crystal & symmetry & system & method & average distance between the defect Si atom and 3 neighboring Si atoms [angstrom] & total spin magnetic moment [Bohr magnetons] \\
\hline
4H-CSi & P6$_3$mc & Ti$_{\mathrm{Si}}$-Si$_{\mathrm{C}}$ complex, 4H polytype, charge state +1, C_3v symmetry & r2SCAN & 2.188 & 1 \\